Computed values

Q: What does r2SCAN with spin–orbit coupling give for electrons in InGaO3 [R-3]?
A: The maximum PF/τ at 300 K is 1.9 ×10¹⁰ W/(m K² s), the maximum PF/τ at 600 K is 5.3 ×10¹⁰ W/(m K² s) and the maximum PF/τ at 900 K is 9.5 ×10¹⁰ W/(m K² s).

Task: estimate the r2SCAN with spin–orbit coupling result for valence-band holes in GaCsS2-mC16.
Answer: maximum PF/τ at 300 K 9.8 ×10¹⁰ W/(m K² s), maximum PF/τ at 600 K 20 ×10¹⁰ W/(m K² s) and maximum PF/τ at 900 K 27 ×10¹⁰ W/(m K² s)

Q: What does HSE06 with spin–orbit coupling give for electrons in MgO [Fm-3m]?
A: The maximum PF/τ at 300 K is 2.5 ×10¹⁰ W/(m K² s), the maximum PF/τ at 600 K is 7.0 ×10¹⁰ W/(m K² s) and the maximum PF/τ at 900 K is 13 ×10¹⁰ W/(m K² s).

Task: estimate the r2SCAN with spin–orbit coupling result for conduction-band electrons in orthorhombic BiLaF6 [Amm2].
Answer: maximum PF/τ at 300 K 6.8 ×10¹⁰ W/(m K² s), maximum PF/τ at 600 K 16 ×10¹⁰ W/(m K² s) and maximum PF/τ at 900 K 25 ×10¹⁰ W/(m K² s)